We ran rev-vdW-DF2//r²SCAN+rVV10 on SiH4 on NH2/H-terminated Si(100)-(2×1), one of each per dimer, with the NH2 groups all on one side of the dimer row (adsorbed as the whole molecule, 0.85 per square nanometre) (remark: not checked against measurements) and found that its E_slab+ads − E_slab − E_ads,free is -0.19 eV.

When the reaction O-H* + AsH3 → O-AsH2* + H2 on amorphous Al2O3 with 7.2 OH per nm² (1.11 nm² cell, gas at 10 Pa) is calculated with transition-state theory on HSE06-D3(BJ)//r²SCAN+rVV10 (remark: not checked against measurements; a product has no bond to the surface, and might desorb; includes a surface proton's move; one patch of a glass that a learned potential made; the slab has a lower form), the log10 of the first-order rate constant for desorption of the gaseous product in s⁻¹ at 250 °C is 12.8.

We ran DFT (PBEsol) on Mg and Ge co-doped wurtzite AlN (8.33% and 8.33% of cation sites, respectively) (fully relaxed, single Al40Mg4Ge4N48 SQS) (remark: the same calculation in r2SCAN+rVV10 missed its lab check) and found that its electromechanical coupling coefficient k_t² is 7.3 %.

When polar o-ZrO2 co-doped on the cation sublattice with La (6.25%) and Nb (6.25%) (fully relaxed, single Zr28La2Nb2O64 SQS) is calculated with hybrid DFT (HSE06), the mean static relative permittivity at constant strain is 27.8, the static dielectric constant for E ∥ a (long axis), clamped cell is 22.5, the static dielectric tensor component ε22 at constant strain is 30.3 and the static dielectric tensor component ε33 at fixed strain, with 3 along the polar axis c is 30.6.

When a N–N defect pair (N(O)–N(O)) in c-diindium trioxide (lowest formation energy configuration for each q) is calculated with hybrid DFT (HSE06) (remark: the supercell may bias an open shell's anisotropy; not checked against measurements), the Fermi level above EV at which the stable charge state changes between +2 and +1, for a hydrostatic volume change of -1.5% is 2.451 eV, the (+2/+1) transition level above the valence band maximum under -2% biaxial (001) in-plane strain, for the lowest-energy orientation is 2.417 eV, the defect level E(+2/+1) − Ev in the most stable orientation, uniaxially stressed along [110] to -1% strain is 2.479 eV and the defect level E(+2/+1) − Ev in the most stable orientation, uniaxially stressed along [110] to +1% strain is 2.517 eV.

We ran scalar-relativistic CCSD(T) on a free pair of neutral boron and magnesium atoms (different orbitals for different spins, lowest state found) (remark: unlike r2SCAN's) and found that its net number of unpaired electrons at 0.25 Å is 1.

We ran hybrid DFT (HSE06) on interstitial H in amorphous In-Zn-O with an In/Zn atomic ratio of 1/5 (site average) (remark: a learned potential made the glass; probably too shallow; leaves out levels buried in the valence band, so may be too shallow) and found that its EKS(H, occupied) − EC at charge state -1 is -1.62 eV.

When substitutional Zn on the Mo site at the 1/2⟨111⟩ edge dislocation in molybdenum (Mo) in Im-3m (Burgers vector b = 1/2⟨111⟩, ξ = ⟨112⟩, glide on (110), linear defect density of 1 per 7.7 Å) is calculated with r²SCAN on PBEsol geometries (remark: this method missed its lab check in other metals), the Eb to the dislocation, positive if attractive is 0.85 eV.

We ran r²SCAN+rVV10 on O at an interstitial site (O(i)) in wurtzite cadmium(II) selenide in P6_3mc and found that its Bader charge of the O atom in charge state +1 is -1.03 e and its Bader charge of the O atom in charge state 0 is -1.09 e.

When gaseous RuClBr (name: bromochlororuthenium) is calculated with CCSD(T)//ωB97X-D3(BJ) (remark: not checked against measurements), the vertical ionization potential is 9.77 eV, the adiabatic ionization energy is 9.55 eV, the VEA is 2.66 eV, the EA (adiabatic) is 2.73 eV and the vertical detachment energy of the anion is 2.78 eV.

We ran HISS + one-dimensional multiphonon theory with HSE06 coupling on a substitutional Ag impurity at the Si site (Ag(Si)) in 4H-carborundum (at the h site of Si, total magnetic moment 1 μ_B for q = -2 and 0 μ_B for q = -3, metastable configuration for q = -3) (remark: such values missed their lab check badly, and real capture can be far faster) and found that its electron-capture cross section of the -2 charge state at 300 K, direct multiphonon process is 9.2e-21 cm².

When one CO molecule in amorphous Si44N62H26 (a model of SiN:H at 20 at.% H concentration) is calculated with r²SCAN+rVV10 (remark: not checked against measurements; the glass is a bond-switching model; for the intact gas, which may also react with the glass), the dissolution energy at the most favourable site (referenced to the free gas, negative for binding, 5-cell median) is -0.04 eV and the ZPE-corrected solution energy at the most stable site (relative to the free gas, negative if bound, median of 5 cells) is 0.00 eV.

When TS2 (aqueous Ga–As cleavage by OH⁻, Ga(OH)2(H2O)-AsH2 cluster model of GaAs) (2 further explicit waters, etchant at 1 mol/L, hydrolysis; at this point: H transfer) is calculated with ωB97M-V/SMD//B3LYP-D4, the Wiberg bond index of the Ga–As bond to the leaving group is 0.03, the IAO charge on the central Ga atom is 1.34 e and the partial charge on the leaving arsenic from intrinsic atomic orbital analysis is -0.44 e.

When the gas-phase DEA reaction CH2CN + e⁻ → CHCN + H⁻ (parent molecule: cyanomethyl radical) is calculated with B2GP-PLYP-D3(BJ)//ωB97X-D3(BJ) (remark: not checked against measurements; spin-contaminated), the minimum energy thermochemically required for the reaction at 0 K is 3.94 eV.

We ran ωB97M-V//r²SCAN+rVV10 on the reaction MgBr* + F* → Mg vacancy + MgFBr(g) at a top Mg atom (originally bonded to 5 F) on MgF2(110) (1.58 nm^2 surface supercell) (remark: not checked against measurements; a state may be metastable) and found that its desorption energy (E_des) of the etch product is 4.72 eV.

We ran r²SCAN+rVV10 on the reaction Si-O + HCl → Si-Cl + H-O of one molecule with one Si-O bond in porous low-k organosilicate glass (SiCOH) with two methyl groups per three Si atoms (simulated as Si27C18O45H54) (site-averaged over 3 representative bonds) (remark: this method missed its lab check on reaction energies; the glass is a bond-switching model) and found that its ΔE_rxn (vs. free molecule + empty glass, negative = favourable) is 0.42 eV.